## Ba2UCdO6 (space group Fm-3m)
hybrid DFT (HSE06) results
unit cell dimension a: 8.636 Å
ρ: 7.437 g/cm³
mean NN distance: 2.276 Å

## Ga3AlSe3S (space group P3m1)
HSE06+D3 results
unit cell dimension a: 3.709 Å
cell length c: 32.59 Å
ρ: 4.320 g/cm³
mean NN distance: 2.421 Å
minimum first-shell coordination distance d_min of Ga: 2.365 Å
longest Ga–neighbour distance in the first coordination sphere: 2.503 Å